Computed values

When NbW in P4/nmm is calculated with r2SCAN meta-GGA, the lattice constant a is 3.214 Å, the lattice constant c is 6.507 Å, the density is 13.67 g/cm³, the mean distance to the nearest neighbour is 2.774 Å and the shortest distance between two atoms is 2.748 Å.